- BeCdGe2P4 (space group I-4): DFT-HSE06 net moment 0.00 μB/atom
- Sc2Ir5GeB2(110) surface (space group P4/mbm), another cut of the same face: DFT-r2SCAN surface energy 2.21 J/m2
- CaPbTe2 (space group P4/mmm), neutral vacancy on the Te sublattice (V_Te), Te-rich regime: r2SCAN+rVV10 defect formation energy 3.03 eV
- antiperovskite La3AlN(210) surface: r2SCAN+rVV10 surface energy 1.20 J/m2
- ordered Hg0.2Zn0.8Se (space group R3m): HSE06+D3 energy of formation -0.70 eV/atom
- β-CdP2 (space group P43212), interstitial Co: DFT-r2SCAN volume that one added Co atom takes up 22.8 Å³, change of the cell's net moment with one Co atom added 1 μB
- Ag2CdSiTe3Se(010) surface (space group Cm): the study of adsorption in HSE06+D4 (starting from r2SCAN+rVV10's structures) adsorption energy of S by HSE06+D4 -0.07 eV
- Mg2ZnTe3 (space group Cc): DFT-HSE06 calculated least direct gap 2.84 eV
- Zn15Ti16SnO48 (space group R3): r2SCANh calculated band gap with spin-orbit coupling 1.02 eV, density 5.31 g/cm³, energy above competing phases 59 meV/atom
- Sc2InSn3 (space group I41/amd): DFT-r2SCAN surface energy of the lowest termination of the easiest face 0.65 J/m²
- Li2CuCoO4(110) surface (space group Imma): DFT-r2SCAN (remark: on (110), next to Co and O) barrier to splitting adsorbed H2 in r2SCAN 0.34 eV, barrier to splitting gaseous H2 in r2SCAN 0.23 eV, energy of H2's fragments side by side in r2SCAN -0.74 eV, transition-state energy for splitting H2 in r2SCAN 0.23 eV
- strontium dialuminate (space group C2/c): r2SCAN+rVV10, averaged at 300 K mean hole mass 2.06 mₑ
- YScO2(01-12) surface (space group R-3m): DFT-r2SCAN adsorption energy of whole H2 in r2SCAN -0.10 eV
- Ca26HgO27 (space group Fm-3m): r2SCAN0 calculated band gap 5.37 eV
- Y5In2O (space group Pnma): r2SCAN+rVV10 elongation of the equilibrium shape 1.04, flatness of the equilibrium shape 1.047, share of the equilibrium shape on its main form of face 16 %, mean surface energy of the equilibrium shape 1.16 J/m², formation energy of a 5 nm particle -0.883 eV per atom, sphericity of the equilibrium shape 0.96
- MgAs4(102) surface (space group P41212): r2SCAN+rVV10 (remark: may be polar) surface energy 0.84 J/m2